Calculated properties

| crystal | space group | functional | result |
|---|---|---|---|
| Hf1 N2 W1 | P-6, hexagonal | TPSS | density of states within about 0.4 eV of the Fermi level 0.158 states/eV per atom |
| Al5 Co3 Rh2 | P-6m2, hexagonal | PBE | net magnetic moment 0.56 μB per atom |